| Crystal | Symmetry | System | Theory | Result |
|---|---|---|---|---|
| trigonal Th₂PI₂ | P3̄m1 | - | r²SCAN+D4 | magnetic moment 0.0 μB/atom |
| monoclinic Ba₃SrRu₂O₉ | C2/c | (112) face | r²SCAN+rVV10 | surface formation energy 1.2 J/m² |
| Ag4CdGe2S7 | Cc | - | DFT (r2SCAN) | E_b (hydrogenic donor) 25.6 meV; hydrogenic donor radius 28.1 angstrom; static relative permittivity ε_r screening a point charge 10.0 |
| tetragonal CuGa₂AsSe₂ | I4̄m2 | - | HSE06+D3 | enthalpy of formation -0.5 eV/atom |
| LaAuZnAs2 | P3m1 | - | r²SCAN+rVV10 | elongation of the Wulff shape 1; flatness of the Wulff construction 1; dominant facet family's share of the equilibrium crystal shape (ECS) area 83 %; average surface energy γ_avg of the Wulff particle 0.594 J/m²; formation energy of a 5 nm nanoparticle -0.685 eV/atom; particle sphericity from the Wulff construction 0.85 |
| orthorhombic KFeF₄ | Cmcm | - | r²SCAN+U | magnetic moment 0.0 μB/atom |
| orthorhombic ThFeAl₄ | Pmma | (012) face | DFT (r2SCAN) | surface formation energy 1.5 J/m² |
| β-MgMoO₄ | - | antisite magnesium on the oxygen sublattice (Mg_O) | r²SCAN, against HSE06's band edges | energy separation between the deepest defect level and the nearest band edge 2.44 eV |